{"compound": "low-density amorphous InGaZnO4 (5.53 g/cm³)", "system": "In atom (bonded to 6 O; 3.85 Å from the defect) at an O vacancy holding one H (charge -1; as H on metal; the missing O was bonded to 1 In and 2 Ga; nearest metals Ga at 1.6 Å, In at 2.3 Å, Ga at 2.6 Å, Zn at 3.5 Å and Ga at 3.5 Å)", "method": "HSE06 on r²SCAN geometries", "remark": "such values missed their lab check, which had only other elements; a learned potential made the glass; metals trap two of the electrons, and in HSE06 such forms are almost never as stable as charge +1; includes a lasting rearrangement of the glass", "¹¹⁵In NMR quadrupolar coupling parameter C_Q [MHz]": -87}
{"compound": "non-crystalline In–Ga–Zn oxide with [In]:[Ga]:[Zn] = 10:1:1", "system": "In atom (bonded to 4 O and 1 H; to 5 O without the defect; 2.25 Å from the defect) at an O vacancy holding one H (charge +1; as H on metal; the missing O was bonded to 3 In; nearest metals In at 2.1 Å, In at 2.3 Å, In at 2.4 Å, In at 2.9 Å and Zn at 3.2 Å)", "method": "LAK on r²SCAN geometries", "remark": "such values missed their lab check, which had only other elements; a learned potential made the glass", "¹¹⁵In NMR quadrupolar coupling parameter C_Q [MHz]": 213}
{"compound": "a-InZnO (In:Zn = 1:3)", "system": "In atom (bonded to 5 O; 1.98 Å from the defect) at an O vacancy (charge 0; the missing O was bonded to 1 In and 3 Zn; nearest metals Zn at 1.4 Å, Zn at 1.8 Å, In at 2.0 Å, Zn at 2.5 Å and Zn at 3.1 Å)", "method": "LAK on r²SCAN geometries", "remark": "such values missed their lab check, which had only other elements; a learned potential made the glass; the structure isn't a minimum in HSE06; the sign means little, as η is near 1", "¹¹⁵In NMR quadrupolar coupling parameter C_Q [MHz]": -180}
{"compound": "amorphous In-Ga oxide (In:Ga = 1:1)", "system": "In atom (bonded to 5 O at 2.08 to 2.19 Å), defect-free, quenched sample 4", "method": "HSE06 on r²SCAN geometries", "remark": "such values missed their lab check, which had only other elements; a learned potential made the glass", "¹¹⁵In NMR quadrupolar coupling parameter C_Q [MHz]": 154}